| Crystal | Symmetry | System | Functional | Remark | Result |
|---|---|---|---|---|---|
| barium tellurate | P2₁/c, No. 14 | - | HSE06 | - | calculated least direct gap 4.23 eV; calculated band gap with spin-orbit coupling 4.23 eV |
| Au₂SiTeS₂ (001) surface | Fmmm, No. 69 | - | the study of adsorption in HSE06+D4 (starting from r2SCAN+rVV10's structures) | - | adsorption energy of CO by HSE06+D4 -0.16 eV |
| SrGe4O9 | P321 | interstitial N | r2SCAN | with one O atom pushed out of its site | volume that one added N atom takes up 9.4 Å³ |
| Ni15Ti4O24 | P-3m1 | - | r2SCAN | - | largest atomic moment 1.63 μB; magnetisation 0.44 T; lead of parallel spins over the best other order -71 meV per magnetic atom |
| PbMg15Te8S8 | C2 | - | HSEsol | - | calculated band gap 2.47 eV |
| Ir₂Ge₃ (iridium germanide) | P6₃/mmc, No. 194 | (0001) surface plane | r2SCAN | - | surface energy 0.92 J/m² |
| Sr₄V₄O₁₁ (strontium vanadium oxide) | C2/c, No. 15 | - | HSE06 | - | magnetic moment 0.00 μB per atom |
| Ga₄TiO₈ (gallium titanium oxide) | C2/m, No. 12 | Kᵢ center | r2SCAN, against HSE06's band edges | - | defect's donor level, below the conduction-band bottom 0.75 eV; defect's deepest level, from the nearer band edge 0.75 eV |
| YGaN₂ (yttrium gallium nitride) | Pna2₁, No. 33 | - | r2SCAN | - | volume 14.3 Å³ per atom |
| ScPdZn2 | Fm-3m | - | r2SCAN | - | bulk modulus 119 GPa |
| CaLaGa3O7 | Cmm2 | - | r2SCAN | - | volume 13.9 Å³ per atom |
| Zr₆CoAs₂ (zirconium cobalt arsenide) | P6̄2m, No. 189 | (112̄0) surface plane | the study of a molecule's splitting in DFT (r2SCAN, on a path from the gas that only a learned potential relaxed) | on the second side of (11−20) | barrier to splitting gaseous H2 in r2SCAN 0 eV |